Calculated properties

compound, space group, system, functional, density of states within about 0.2 eV of the Fermi energy [states/eV per atom]
MoPAs(010) slab, Cmc21, 5.8 Å thick layer, DFT (PBE), 0.809